Computed values

CsRb$_{3}$Ni$_{2}$O$_{4}$ (Amm2) by r2SCAN meta-GGA -> volume 23.6 Å³ per atom